Simulation summary

Calculations on the neutral C interstitial in tetragonal MgLa₂Au₃Ga₄ (P4̄m2) (30-atom cell) with r2SCAN+SOC yield a mean density of states in a window of roughly ±0.4 eV centred on EF of 0.409 states/eV per atom.

With MS0, we obtain for AgCuAl2Se4 (I-42m) a harmonic mean of the directional hole effective masses of 0.428 m₀.

Calculations on tetragonal RuCoAl₂ (P4mm) with MVS yield a mean density of states in a window of roughly ±0.4 eV centred on EF of 0.597 states/eV per atom.

With DFT (r2SCAN), we obtain for the (101) surface of Ba2Cu3BiO6 (P4/mmm) (3.7 Å film) a work function Φ of 3.88 eV.

With DFT-PBEsol, we obtain for orthorhombic Mn₂Fe₂Pd₃Ni (F222) a cell volume per atom of 13.1 Å³/atom.

With PET-OMAD-S (machine-learned potential), we obtain for orthorhombic K₂PtAs₂ (Cmcm) a cell volume per atom of 27.1 Å³/atom.

Calculations on FeCo3Pt4 (I4/mmm) with DFT (r2SCAN) yield a mean density of states in a window of roughly ±0.4 eV centred on EF of 0.670 states/eV per atom, a degree of spin polarisation around EF of -57.26 % and a largest local spin magnetic moment μ_spin of 3.299 μ_B.

Calculations on Mg replacing P in a sheet of AgP₂VS₆ (1 in 4) with DFT (r2SCAN) (remark: not the ground state; doubtful) yield an ionization energy of 6.20 eV.

Calculations on the (100) surface of VRh2Ga (I4/mmm) (7.8 Å film) with r2SCAN+D3(BJ)-ATM yield a work function Φ of 4.38 eV.

Calculations on trigonal Rb₂LiMnH₆ (P3̄m1) with DFT-PBEsol yield a second-order elastic constant C44 of 5.07 GPa, a largest local spin magnetic moment μ_spin of 1.659 μ_B, a Hill-averaged Poisson ratio of 0.248, a polycrystalline P-wave velocity of 3.350 km/s, a transverse sound velocity vt of the polycrystalline aggregate of 1.940 km/s and a Debye temperature from elastic constants of 263.5 K.

Calculations on a neutral Sn monovacancy in cubic ZrRu₂Sn (Fm3̄m) (32-atom cell, from the pure elements) with hybrid DFT (HSE06) (remark: doubtful: it includes the strain energy of another functional's geometry) yield an energy of formation of 6.73 eV.

With HISS+SOC, we obtain for an isolated sheet of monoclinic Sb₂Te₅ (C2/m) (2 layers) a calculated Eg (direct) of 1.067 eV.

Calculations on As substituting for S (2-fold site) in Au5BiS4 (P-1) (1 in 12) with hybrid DFT (HSE06) (remark: doubtful: it includes the strain energy of another functional's geometry) yield an energy of substitution of 0.92 eV.

Calculations on Mn replacing Hf in orthorhombic strontium hafnate (Pnma) (1 in 8) with DFT (r2SCAN) yield a unit-cell parameter a of 5.736 angstrom, a b-axis lattice constant of 8.108 angstrom, a unit-cell parameter c of 5.734 angstrom, an avg. dopant–NN distance (6 neighbors) of 1.949 angstrom and a relative variation of the volume per atom of -2.335 %.

With DFT (r2SCAN), we obtain for the (100) surface of Au5Ag2Cu (I4/mmm) (4.0 Å film) a mean density of states in a window of roughly ±0.2 eV centred on EF of 0.334 states/eV per atom.

Calculations on monoclinic InAl₅As₆ (C2) with hybrid DFT (HSE06) yield a calculated widest band gap in the vicinity of the Fermi level of 2.094 eV and a calculated gap between the highest occupied and lowest unoccupied levels of 2.094 eV.

Calculations on a neutral Ta monovacancy in cubic TaWCr₂ (Fm3̄m) (32-atom cell) with DFT (LDA) yield a mean density of states in a window of roughly ±0.4 eV centred on EF of 0.847 states/eV per atom.

With DFT (r2SCAN), we obtain for a neutral Ga monovacancy in triclinic La₃In₃Ga (P1̄) (28-atom cell) a mean density of states in a window of roughly ±0.4 eV centred on EF of 0.856 states/eV per atom.

Calculations on the (010) surface of FrRbCu2Te2 (Cm) (4.3 Å film) with hybrid DFT (HSE06) yield a calculated energy gap of 2.38 eV.

Calculations on Y3Pd2Al (P4/mmm) with DFT-PBEsol yield an enthalpy of formation of -0.72 eV atom⁻¹.

Calculations on a (101̄0)-oriented surface of hexagonal Nb₃CN₂ (P6̄2m) (4.4 Å film) with PET-OMAD-S (machine-learned potential) yield a surface energy of 2.72 J/m2.

Calculations on a sheet of MgSn3O4 with DFT (LDA) yield an ionization energy of 5.21 eV.

Calculations on trigonal Sr₂CN₂F₂ (P3̄m1) with r2SCAN+D4 (remark: doubtful) yield a harmonic mean of the directional hole effective masses of 6.347 m₀.

Calculations on orthorhombic BaSr₂Pd (Cmcm) with r2SCAN+SOC yield a mean density of states in a window of roughly ±0.2 eV centred on EF of 0.578 states/eV per atom.